{"formula": "α-cristobalite SiO2(101) with 4.9 single silanols per nm²", "case": "reaction O-Cr(acac)2* + H2O → O-Cr(OH)(acac)* + Hacac (co-reactant's ligand exchange; following O-H* + Cr(acac)3 → O-Cr(acac)2* + Hacac; the grafted Cr is bonded to one O and one OH of the surface), 1.63 nm² cell", "xc": "r²SCAN+rVV10", "remark": "the saddle may be that of another motion", "TS distance between the Cr and O atoms that become bonded [Å]": 1.95, "TS bond distance H-O, shorter of the two bonds formed in the reaction [Å]": 0.98, "TS bond distance H-O, longer of the two bonds formed in the reaction [Å]": 1.02, "transition-state interatomic distance of the O–H bond broken in the reaction, smaller of two values [Å]": 1.51, "transition-state interatomic distance of the O–H bond broken in the reaction, larger of two values [Å]": 2.87, "transition-state interatomic distance of the Cr–O bond broken in the reaction, smaller of two values [Å]": 1.99}